Computed values

intermetallic Cu2Au3Al2 (C2/m) by r²SCAN => field gradient Vzz (Cu) -2.65 ×10²¹ V/m², field gradient's asymmetry (Cu) 0.22, quadrupole coupling size (Cu) 14.1 MHz, highest NQR line (Cu) 7.11 MHz, field gradient Vzz (Al) -0.62 ×10²¹ V/m², field gradient's asymmetry (Al) 0.26